Calculated properties

r²SCAN gives GaNb$_{3}$N$_{6}$ in P2$_{1}$/m a formation energy per atom of -0.92 eV per atom.